First-principles data

We ran r2SCAN on Y4Hf3Zr3O18 (Cm) and found that its computed minimum direct energy gap is 3.447 eV. We ran MACE-MPA-0 (machine-learned potential) on CoPtCu3Al3 (P4mm, no. 99) (using the CoPtNi3Al3 cell parameters) and found that its shear modulus (VRH average) is 67.55 GPa, its Hill Young's modulus EH is 182.9 GPa, its second-order elastic constant C11 is 257.9 GPa, its second-order elastic constant C12 is 173.9 GPa, its second-order elastic constant C13 is 196.6 GPa and its second-order elastic constant C33 is 233.4 GPa. We ran EAM (force field) on Ti3Al7 (C2/m) and found that its volume is 17.1 Å³ per atom. We ran SCAN+rVV10 on Mg2HfPb (P4/mmm, no. 123) and found that its density of states within about 0.2 eV of the Fermi energy is 0.419 states/eV per atom and its average Fermi velocity is 6.390 10⁵ m/s. We ran LDA on SnSi7C3Ge5 (R3m, no. 160) (strained +0.75% in shear between [1-100] and [11-20]) and found that its computed band-gap energy is 0.00 eV. When Ir3Ni3Ge2Si2 (Cm, no. 8) is calculated with PET-OMat-S (machine-learned potential), the volume is 14.3 Å³ per atom. When Fe2CoAl2Ga2 (Fmmm) (-1.5% biaxial strain in the (001) plane) is calculated with HSE06, the density of states within about 0.2 eV of the Fermi energy is 0.174 states/eV per atom. When alpha-PbO (P4/nmm) (+4.5% shear strain between [100] and [001]) is calculated with vdW-DF-cx, the hole effective mass (harmonic mean over directions) is 3.778 m_0, the strain energy per atom is 2.230 meV/atom and the τ is 0.759 GPa.